DFT results

At the PBEsol ΔSCF on r²SCAN+rVV10 geometries level, a C atom (bonded to 3 H and C; one of 2 alike) of intact adsorbed GaMe2(OiPr) on α-cristobalite SiO2 (101) with silanol number α_OH = 4.9 nm⁻² (single silanols) (adsorbed at a surface density of 0.61 × 10¹⁴ per cm²) (remark: not checked against measurements) shows a core-level C 1s binding-energy shift (relative to C bonded to 3 H and C in gaseous GaMe2(OiPr), a mean over 2 such atoms) of -0.14 eV.

At the PBEsol ΔSCF on r²SCAN geometries level, a C–Sr defect pair (C_O–Sr_Hf) in monoclinic HfO2 in P21/c (charge +2, on the O site with 3 Hf at 2.04 to 2.14 Å, atom: C with 2 O at 1.30 to 1.35 Å and 2 Hf at 2.38 to 2.58 Å, part of the defect) (remark: such values missed their lab check; less sure, as charge may have moved towards the hole) shows a C 1s XPS chemical shift vs. interstitial C (q = +4) of -3.51 eV.